Computed values

- barium tin titanium oxide (Ba$_2$SnTiO$_6$) in P4/mmm, +3% biaxial strain in the (110) plane: SevenNet-0 (machine-learned potential) energy relative to the unstrained cell 20.77 meV/atom, mean in-plane stress, positive in tension 7.586 GPa
- LiBiO3 in R-3c, -3% biaxial strain in the (0001) plane: PBEsol energy relative to the unstrained cell 15.63 meV/atom, mean in-plane stress, positive in tension -6.912 GPa
- ordered Ga$_{0.75}$Al$_{0.25}$N in Pm, -1.5% biaxial strain in the (001) plane: PET-OMAD-S (machine-learned potential) energy relative to the unstrained cell 5.942 meV/atom, mean in-plane stress, positive in tension -5.753 GPa
- barium lead zirconium oxide (BaPbZr$_2$O$_6$) in Pmm2, -3.6% uniaxial strain along [100], other dimensions held: PBE energy relative to the unstrained cell 16.92 meV/atom, uniaxial stress, positive in tension -10.18 GPa
- Ba2ZrNbO6 in P4/mmm, -0.8% biaxial strain in the (100) plane: PET-OMAD-S (machine-learned potential) energy relative to the unstrained cell 2.135 meV/atom, mean in-plane stress, positive in tension -3.056 GPa
- copper aluminum chromium sulfide (CuAlCr$_4$S$_8$) in F$\bar{4}$3m, -2% biaxial strain in the (111) plane: PET-OMat-S (machine-learned potential) energy relative to the unstrained cell 7.613 meV/atom, mean in-plane stress, positive in tension -3.502 GPa
- Ni$_3$Al$_5$ intermetallic in P4/mmm, +2% biaxial strain in the (001) plane, other dimensions held: PBEsol energy relative to the unstrained cell 9.411 meV/atom, mean in-plane stress, positive in tension 5.543 GPa
- osmium selenide (OsSe$_2$) in Pa$\bar{3}$, -3.6% biaxial strain in the (001) plane: PBEsol (remark: doubtful) energy relative to the unstrained cell 66.85 meV/atom
- Ge1 Si1 W1 in Cmcm, -0.8% uniaxial strain along [100]: PET-OMAD-S (machine-learned potential) energy relative to the unstrained cell 1.141 meV/atom, uniaxial stress, positive in tension -3.254 GPa
- ordered W$_{0.5}$Mo$_{0.5}$Se$_2$ in Pmma, -0.5% biaxial strain in the (001) plane: GFN1-xTB (tight binding) energy relative to the unstrained cell 0.349 meV/atom, mean in-plane stress, positive in tension -0.597 GPa
- iridium nickel silicide (IrNi$_3$Si$_4$) in Pm, +1% biaxial strain in the (100) plane: MACE-MPA-0 (machine-learned potential) energy relative to the unstrained cell 1.852 meV/atom, mean in-plane stress, positive in tension 2.291 GPa
- ordered WS$_{1.5}$Se$_{0.5}$ in Cm, -1.5% uniaxial strain along [010], other dimensions held: MACE-MPA-0+D3(BJ) (machine-learned potential) energy relative to the unstrained cell 3.267 meV/atom, uniaxial stress, positive in tension -3.906 GPa
- Pb5Se3Te2 in C2/m, +1% biaxial strain in the (001) plane: PBEsol energy relative to the unstrained cell 1.698 meV/atom, mean in-plane stress, positive in tension 0.905 GPa
- ScCu2InO4 in C2/m, -3% biaxial strain in the (001) plane: PET-OMAD-S (machine-learned potential) energy relative to the unstrained cell 17.72 meV/atom, mean in-plane stress, positive in tension -6.907 GPa
- zinc cadmium telluride (ZnCd$_5$Te$_6$) in P31m, +1% biaxial strain in the (0001) plane: PBEsol energy relative to the unstrained cell 1.542 meV/atom, mean in-plane stress, positive in tension 0.742 GPa
- Ge1 Mg6 Si1 Sn1 in Imm2, +2.4% biaxial strain in the (010) plane: vdW-DF-cx energy relative to the unstrained cell 8.636 meV/atom, mean in-plane stress, positive in tension 2.386 GPa
- Ni3Cu5 in Cm, +0.75% biaxial strain in the (001) plane: MACE-MPA-0 (machine-learned potential) energy relative to the unstrained cell 0.774 meV/atom, mean in-plane stress, positive in tension 1.403 GPa
- kesterite Cu$_2$ZnSnS$_4$, -0.75% uniaxial strain along [001]: PBE energy relative to the unstrained cell 0.181 meV/atom, uniaxial stress, positive in tension -0.372 GPa
- baddeleyite-type NbNO, +1.5% uniaxial strain along [001]: PET-MAD-S 1.6 (machine-learned potential) energy relative to the unstrained cell 3.082 meV/atom, uniaxial stress, positive in tension 6.029 GPa
- Ti2CN in P4/mmm, +3% biaxial strain in the (001) plane: PW91 (remark: doubtful: it includes the strain energy of another functional's geometry) energy relative to the unstrained cell 11.05 meV/atom
- ordered W$_{0.5}$Mo$_{0.5}$O$_3$ in P4cc, +0.75% uniaxial strain along [001]: SevenNet-0 (machine-learned potential) energy relative to the unstrained cell 0.342 meV/atom, uniaxial stress, positive in tension 0.993 GPa
- ordered Cd$_{0.25}$Zn$_{0.75}$S$_{0.5}$Se$_{0.5}$ in R3m, +1.2% biaxial strain in the (11-20) plane: MACE-MPA-0 (machine-learned potential) energy relative to the unstrained cell 2.216 meV/atom, mean in-plane stress, positive in tension 1.252 GPa
- Ge2 O6 Ti1 in C2, -3% uniaxial strain along [001]: PBEsol energy relative to the unstrained cell 2.603 meV/atom, uniaxial stress, positive in tension -1.581 GPa
- ordered Hf$_{0.5}$Ti$_{0.5}$Si$_2$ in Amm2, +1.2% uniaxial strain along [100]: PET-OMat-S (machine-learned potential) energy relative to the unstrained cell 1.417 meV/atom, uniaxial stress, positive in tension 2.422 GPa